Computed values

| formula | symmetry | functional | result |
|---|---|---|---|
| CuO<sub>3</sub>V | Im-3, no. 204 | PBE | average volume per atom 9.6 Å³ per atom |
| Ce<sub>2</sub>N<sub>2</sub>Se | P-3m1, no. 164 | r2SCAN | volumetric mass density 6.88 g/cm³; cohesive energy E<sub>c</sub> 5.91 eV/atom |
| F<sub>6</sub>NaV | Fm-3m, no. 225 | r2SCAN+U | calculated energy band gap 3.65 eV |
| As<sub>3</sub>Cs<sub>3</sub>Na<sub>2</sub>Rb<sub>4</sub> | P-3m1, no. 164 | r2SCAN+rVV10 | volumetric mass density 4.03 g/cm³; formation energy with respect to competing phases 40 meV atom⁻¹; cohesive energy E<sub>c</sub> 1.86 eV/atom |
| Cl<sub>6</sub>Rb<sub>2</sub>Sb | P4/mmm, no. 123 | HSE06 | calculated energy band gap 0.00 eV |
| Cu<sub>2</sub>MgO<sub>4</sub>Ti | C2/c, no. 15 | r2SCAN | elastic shear modulus 55 GPa; Young's modulus E 147 GPa |
| HfTaGe | P4/nmm | r2SCAN | average volume per atom 18.2 Å³ per atom |
| Br<sub>9</sub>Cs<sub>3</sub>W<sub>2</sub> | R3m, no. 160 | r2SCAN | magnetization M 0.00 Bohr magnetons per atom |
| La2Al3I12Br3 | R32 | r2SCAN | volumetric mass density 2.59 g/cm³; formation energy with respect to competing phases 19 meV atom⁻¹; cohesive energy E<sub>c</sub> 3.16 eV/atom |
| BaF<sub>4</sub>Pb | P4/nmm, no. 129 | HSE06 | calculated direct band gap 5.27 eV |
| Br<sub>3</sub>ClO<sub>3</sub>S<sub>2</sub> | P-1, no. 2 | r2SCAN+D4 | ΔH<sub>f</sub> -0.56 eV/atom |
| IrTeI | P3m1 | r2SCAN+D4 | magnetization M 0.00 Bohr magnetons per atom |
| ReTe2Cl12 | P-1 | r2SCAN+rVV10 | volumetric mass density 3.56 g/cm³; formation energy with respect to competing phases -16 meV atom⁻¹; cohesive energy E<sub>c</sub> 2.77 eV/atom |
| C<sub>4</sub>CuK<sub>3</sub> | Pbam, no. 55 | r2SCAN | average volume per atom 23.8 Å³ per atom |
| KMgP | P-6m2, no. 187 | r2SCAN | magnetization M 0.00 Bohr magnetons per atom |
| Ge<sub>2</sub>O<sub>6</sub>Si | C2, no. 5 | HSE06 | calculated energy band gap 6.11 eV |